Calculated properties

Ti$_4$N$_4$At$_3$Br (Fmm2, orthorhombic); rVV10 (remark: without LO-TO splitting); highest zone-center phonon 734 cm-1
intermetallic ReNi$_5$ (Cmmm, orthorhombic); MACE-MPA-0 (machine-learned potential); formation energy 0.02 eV/atom